Q: What does hybrid DFT (HSE06) give for Ag$_{2}$SrGeCl$_{6}$ [R3]?
A: The calculated band gap E$_{g}$ is 4.4 eV.